* a-InGaZnO4, hydroxyl's O at an O vacancy holding two H (charge +2): LAK ΔSCF on r2SCAN geometries (remark: a learned potential made the glass; some sites aren't minima in HSE06; some sites include a lasting rearrangement of the glass) scatter (1σ) of the core-level O 1s binding-energy shift (over 15 sites) 0.48 eV